Computed values

According to PBEsol, InGa4PN3Sb (Cm) has a ΔH_mix relative to InGa4P4Sb (Cm) and InGa4N4Sb (Cm) of 64.96 meV atom⁻¹.
According to optPBE-vdW, InGa4P2N2Sb (Cm) (remark: doubtful: it includes the strain energy of another functional's geometry) has a ΔH_mix relative to InGa4P4Sb (Cm) and InGa4N4Sb (Cm) of 41.12 meV atom⁻¹.